amorphous indium gallium zinc oxide with an atomic ratio of In:Ga:Zn = 1:1:4, Zn atom (bonded to 4 O; 3.45 Å from the defect) at an O vacancy holding one H (charge -1; as H on metal; the missing O was bonded to 1 Ga and 3 Zn; nearest metals Ga at 1.7 Å, Zn at 2.0 Å, Zn at 2.5 Å, Zn at 2.6 Å and Zn at 3.3 Å) / HSE06 on r2SCAN geometries (remark: such values missed their lab check; a learned potential made the glass; it may ionize in a larger cell; metals trap two of the electrons, and in HSE06 such forms are almost never as stable as charge +1; includes a lasting rearrangement of the glass) / ⁶⁷Zn quadrupolar coupling constant C_Q: 18.9 MHz
amorphous indium gallium zinc oxide with an atomic ratio of In:Ga:Zn = 2:1:3, Zn atom (bonded to 4 O at 1.88 to 2.09 Å), pristine, quenched model 2 / r2SCAN with semicore states (remark: such values missed their lab check; a learned potential made the glass) / ⁶⁷Zn quadrupolar coupling constant C_Q: -25.1 MHz
amorphous InGaZnO4 of low density (5.24 g/cm³), Zn atom (bonded to 4 O; 3.02 Å from the defect) at an O vacancy (charge +2; the missing O was bonded to 2 Ga and 1 Zn; nearest metals Ga at 2.2 Å, Zn at 2.3 Å, Ga at 2.6 Å, Zn at 3.0 Å and Ga at 3.3 Å) / HSE06 on r2SCAN geometries (remark: such values missed their lab check; a learned potential made the glass; the structure isn't a minimum in HSE06; includes a lasting rearrangement of the glass) / ⁶⁷Zn quadrupolar coupling constant C_Q: 17.3 MHz
amorphous indium gallium zinc oxide with an atomic ratio of In:Ga:Zn = 1:2:1, Zn atom (bonded to 4 O; 3.75 Å from the defect) at an O vacancy holding one H (charge -1; as H on metal; the missing O was bonded to 1 In, 1 Ga and 1 Zn; nearest metals Ga at 1.7 Å, In at 2.1 Å, Zn at 2.5 Å, Ga at 2.9 Å and Ga at 3.1 Å) / LAK on r2SCAN geometries (remark: such values missed their lab check; a learned potential made the glass; it may ionize in a larger cell; metals trap two of the electrons, and in HSE06 such forms are almost never as stable as charge +1) / ⁶⁷Zn quadrupolar coupling constant C_Q: 24.8 MHz